Computed values

| crystal | space group | case | functional | result |
|---|---|---|---|---|
| Ba2MgAu | R3m | - | DFT-PBEsol | density of states within about 0.2 eV of the Fermi level 0.882 states/eV per atom; mean Fermi velocity 3.596 10⁵ m/s; shear modulus (Hill average) 4.27 GPa; Young's modulus (Hill average) 11.70 GPa; elastic constant C11 29.29 GPa; elastic constant C12 23.08 GPa |
| (10-11) Nb3N2 surface | R-3c | d_slab = 6.5 Å | HISS | density of states within about 0.2 eV of the Fermi level 0.399 states/eV per atom |